Computed values

| Compound | System | Functional | Remark | Result |
|---|---|---|---|---|
| clean Cu(111) | tetrakis(dimethylamido)hafnium adsorbed on a full inhibitor layer of butyltrihydroxysilane (bound by Si(nBu)(OH)3 → SiC4H11O3* + ½ H2; 5.4 per nm²), less one molecule per cell,, lateral cell area: 1.48 nm² | transition-state theory on r2SCAN+rVV10 | not checked against measurements; the reference layer relaxed to a lower form; with estimated vibrations | common logarithm of k_des in s⁻¹ for the molecularly adsorbed species leaving intact at 150 °C 12.8 |
| clean TiN(100) | H2 adsorbed on a full inhibitor layer of butyltrihydroxysilane (bound by Si(nBu)(OH)3 → SiC4H11O3* + ½ H2; 5.6 per nm²), lateral cell area: 1.78 nm² | transition-state theory on rev-vdW-DF2//r2SCAN+rVV10 | r2SCAN+rVV10 missed its lab check on layers' densities and losses | common logarithm of k_des in s⁻¹ for the molecularly adsorbed species leaving intact at 150 °C 12.0; common logarithm of k_des in s⁻¹ for the molecularly adsorbed species leaving intact at 250 °C 11.9; common logarithm of k_des in s⁻¹ for the molecularly adsorbed species leaving intact at 350 °C 11.9; common logarithm of k_des in s⁻¹ for the molecularly adsorbed species leaving intact at 450 °C 11.8 |
| amorphous HfO2 with 6.7 OH per nm² | HfCl4 adsorbed on a full inhibitor layer of pivalic acid (bound by tBuCOOH + OH* → C5H9O2* + H2O; 3.3 per nm²), 1.19 nm² cell | transition-state theory on optB88-vdW//r2SCAN+rVV10 | not checked against measurements; it binds more strongly between the inhibitors; one patch of a glass that a learned potential made; rates may be too high at low temperature; with estimated vibrations | common logarithm of k_des in s⁻¹ for the molecularly adsorbed species leaving intact at 150 °C 10.7; common logarithm of k_des in s⁻¹ for the molecularly adsorbed species leaving intact at 250 °C 11.9; common logarithm of k_des in s⁻¹ for the molecularly adsorbed species leaving intact at 350 °C 12.6 |
| a-SiO2 (4.1 OH/nm²) | tricarbonyl(trimethylenemethane)ruthenium adsorbed on a full inhibitor layer of phenol (bound by phenol + OH* → C6H5O* + H2O; 4.1 per nm²), lateral cell area: 1.45 nm² | transition-state theory on HSE06-D3(BJ)//r2SCAN+rVV10 | not checked against measurements; one patch of a glass that a learned potential made; the slab has a lower form; with estimated vibrations | common logarithm of k_des in s⁻¹ for the molecularly adsorbed species leaving intact at 150 °C 12.4 |
| (0001)-oriented β-Si3N4 surface functionalized with chlorine at 6.0 atoms/nm² and NH at 6.0 groups/nm² | tetrakis(ethylmethylamido)hafnium adsorbed, lateral cell area: 1.50 nm² | transition-state theory on optB88-vdW//r2SCAN+rVV10 | not checked against measurements | common logarithm of k_des in s⁻¹ for the molecularly adsorbed species leaving intact at 150 °C 9.2; common logarithm of k_des in s⁻¹ for the molecularly adsorbed species leaving intact at 250 °C 11.0; common logarithm of k_des in s⁻¹ for the molecularly adsorbed species leaving intact at 350 °C 12.2; common logarithm of k_des in s⁻¹ for the molecularly adsorbed species leaving intact at 450 °C 13.1 |
| clean Ru(0001) | bis(ethylcyclopentadienyl)ruthenium adsorbed on a full inhibitor layer of hexanethiol (bound by HexSH → C6H13S* + ½ H2; 5.7 per nm²), less one molecule per cell,, lateral cell area: 1.57 nm² | transition-state theory on optB88-vdW//r2SCAN+rVV10 | not checked against measurements; with estimated vibrations | common logarithm of k_des in s⁻¹ for the molecularly adsorbed species leaving intact at 150 °C 9.4; common logarithm of k_des in s⁻¹ for the molecularly adsorbed species leaving intact at 250 °C 11.1; common logarithm of k_des in s⁻¹ for the molecularly adsorbed species leaving intact at 350 °C 12.2 |
| clean NiAl(110) | HfCl4 adsorbed on a full inhibitor layer of aniline (bound by aniline → C6H6N* + ½ H2; 4.3 per nm²), less one molecule per cell,, lateral cell area: 0.92 nm² | transition-state theory on optB88-vdW//r2SCAN+rVV10 | not checked against measurements; with estimated vibrations | common logarithm of k_des in s⁻¹ for the molecularly adsorbed species leaving intact at 350 °C 11.3 |
| hydroxylated monoclinic ZrO2(-111), with 4.5 bridging OH per nm², carrying the product of O-H* + MoCp2H2 → O-MoH2(C5H5)* + CpH | H2 adsorbed, lateral cell area: 1.33 nm² | transition-state theory on ωB97M-V//r2SCAN+rVV10 | not checked against measurements | common logarithm of k_des in s⁻¹ for the molecularly adsorbed species leaving intact at 150 °C 12.6; common logarithm of k_des in s⁻¹ for the molecularly adsorbed species leaving intact at 250 °C 12.8; common logarithm of k_des in s⁻¹ for the molecularly adsorbed species leaving intact at 350 °C 12.9; common logarithm of k_des in s⁻¹ for the molecularly adsorbed species leaving intact at 450 °C 13.0 |
| (2×1)-reconstructed Si0.5Ge0.5(100) with each dimer atom capped by one H | (cyclopentadienyl)tris(dimethylamido)hafnium adsorbed, lateral cell area: 1.22 nm² | transition-state theory on optB88-vdW//r2SCAN+rVV10 | not checked against measurements; one random arrangement of the alloy | common logarithm of k_des in s⁻¹ for the molecularly adsorbed species leaving intact at 150 °C 9.9; common logarithm of k_des in s⁻¹ for the molecularly adsorbed species leaving intact at 250 °C 11.6; common logarithm of k_des in s⁻¹ for the molecularly adsorbed species leaving intact at 350 °C 12.8 |
| clean W(110) | tetrakis(dimethylamido)hafnium adsorbed on a full inhibitor layer of CF3C2H4SH (bound by CF3C2H4SH → C3H4SF3* + ½ H2; 6.1 per nm²), less one molecule per cell,, lateral cell area: 1.48 nm² | transition-state theory on r2SCAN+rVV10 | not checked against measurements; the reference layer relaxed to a lower form; with estimated vibrations | common logarithm of k_des in s⁻¹ for the molecularly adsorbed species leaving intact at 150 °C 12.9 |
| a-Al2O3 (7.2 OH/nm²) | WOCl4 adsorbed on a full inhibitor layer of aniline (bound by aniline + OH* → C6H6N* + H2O; 4.5 per nm²), lateral cell area: 1.11 nm² | transition-state theory on optB88-vdW//r2SCAN+rVV10 | not checked against measurements; one patch of a glass that a learned potential made; the slab has a lower form; with estimated vibrations | common logarithm of k_des in s⁻¹ for the molecularly adsorbed species leaving intact at 250 °C 11.5; common logarithm of k_des in s⁻¹ for the molecularly adsorbed species leaving intact at 400 °C 12.7 |
| amorphous WO3 with 4.1 OH per nm² (a model of tungsten's native oxide), carrying the product of O-H* + Mo(MeCp)(CO)2(NO) → O-Mo(CO)2(NO)* + MeCpH | H2 adsorbed, lateral cell area: 1.46 nm² | transition-state theory on optB88-vdW//r2SCAN+rVV10 | not checked against measurements; includes a rearrangement of the surface; one patch of a glass that a learned potential made; the precursor's own reaction is doubtful | common logarithm of k_des in s⁻¹ for the molecularly adsorbed species leaving intact at 150 °C 12.2; common logarithm of k_des in s⁻¹ for the molecularly adsorbed species leaving intact at 250 °C 12.8 |